Gd2SnH2 (I4/mmm) by r2SCAN → 5d-projected local density of states at the Fermi level per eV per gadolinium atom 0.12, 4f-projected local density of states at the Fermi level per eV per gadolinium atom 0.017, 5s-projected local density of states at the Fermi level per eV per tin atom 0.012, 5p-projected local density of states at the Fermi level per eV per tin atom 0.11, 1s-projected local density of states at the Fermi level per eV per hydrogen atom 0.003
FeRh4ZnIn2 (P4/mmm) by r2SCAN → d_NN(Fe–Rh) 2.68 angstrom, d_NN(Rh–In) 2.68 angstrom, d_NN(Rh–Zn) 2.69 angstrom